First-principles data

crystal  space group  method  remark  result  measured
chalcopyrite SnZnP<sub>2</sub>  I-42d  DFT-r2SCAN  -  mass per unit volume 4.52 g/cm3; energy above the lowest-energy combination of other phases -26 meV/atom; cohesive energy E<sub>c</sub> 3.15 eV atom⁻¹  density 4.53 g/cm³ (chalcopyrite, from lattice constants)
NaRbO  P4/nmm  DFT-r2SCAN  -  high-frequency dielectric constant 3.11; lowest optic-mode frequency ω<sub>opt</sub>,min 83 1/cm; maximum zone-center phonon frequency with LO-TO splitting 402 1/cm; ν(Na) for oscillation in unison with its own images 223 1/cm  -
ScCaLiN<sub>2</sub>  P3m1  r²SCAN+rVV10  without LO-TO splitting  top zone-centre optical mode 612 1/cm  -
Ni<sub>2</sub>TiLi  Fm-3m  DFT-PBEsol  -  net spin moment 0.0 μB per atom  -
BaO  P4/nmm  DFT-HSE06  -  calculated E<sub>g</sub> (direct) 4.65 eV; mass per unit volume 6.06 g/cm3; energy above the lowest-energy combination of other phases 123 meV/atom  BaO (NaCl type, Fm-3m): smallest direct gap 3.98 eV (single crystal, 2 K, direct gap at X point); BaO (halite, Fm-3m): density 6.09 g/cm³ (calculated from molar volume)
LiAlSe2  P3m1  DFT-PBE  -  net spin moment 0.0 μB per atom  -
SnKGeH  P3m1  G0W0@r²SCAN (with r²SCAN's spin-orbit coupling added)  -  calculated min. direct gap (G0W0, incl. SOC) 1.06 eV; calculated minimum direct gap minus fundamental gap from G0W0 with spin-orbit coupling 0.00 eV  -
CuPb<sub>4</sub>NaTe<sub>5</sub>  I-4  DFT-r2SCAN  -  formation energy -0.5 eV atom⁻¹  -